Crystal; Space group; Case; Method; Result
CrB-type tantalum monoboride; -; +1.6% isotropic strain within the (001) plane; rSCAN; "density of states within about 0.2 eV of the Fermi level 0.218 states/eV per atom; mean Fermi velocity 6.465 10⁵ m/s"
Cu2GaAl3; P-4m2; -; GGA-PBEsol; "density of states within about 0.2 eV of the Fermi level 0.284 states/eV per atom; shear modulus (Hill average) 57.65 GPa; Young's modulus (Hill average) 145.7 GPa; elastic constant C11 184.6 GPa; elastic constant C12 49.95 GPa; elastic constant C13 69.71 GPa"
Co2PtNi; I4/mmm; -1% isotropic strain within the (100) plane; r²SCAN; "density of states within about 0.2 eV of the Fermi level 0.730 states/eV per atom; mean Fermi velocity 4.280 10⁵ m/s; spin polarisation near the Fermi level -62.43 %; largest spin moment on one atom 2.066 μB; energy relative to the unstrained cell 1.655 meV/atom; mean in-plane stress, positive in tension -2.066 GPa"
CaCu2P2; P-3m1; -; GGA-PBEsol; "density of states within about 0.2 eV of the Fermi level 0.678 states/eV per atom; shear modulus (Hill average) 29.39 GPa; Young's modulus (Hill average) 79.39 GPa; elastic constant C11 129.6 GPa; elastic constant C12 63.51 GPa; elastic constant C13 76.53 GPa"